G0W0@HSE06 with spin-orbit coupling gives Ag2HgSiTe4 [I-42m] (start: HSE06) a class margin from G₀W₀ quasiparticle energies of 0.73 eV and an E_inv (G0W0, negative for inverted bands) of 0.73 eV.